Calculated properties

compound  symmetry  method  frequency of the strongest Raman-active phonon [cm^-1]
NbAu2  P6/mmm  r2SCAN  171